Simulation summary

magnesium tin nitride (MgSnN2) (R3m), (11-20)-oriented surface, 3.4 Å thick layer
functional: DFT (PBEsol)
mean nearest-neighbour distance: 1.950 Å
vertical distance between the film's topmost and bottommost nuclei: 1.837 Å
shortest nearest-neighbor distance: 1.933 Å

ordered Hf0.5Ti0.5Ge (Amm2), Zr_Hf, 25% Zr doping
functional: DFT (r2SCAN)
density of states N(E) averaged over approximately EF ± 0.4 eV: 0.435 states/eV per atom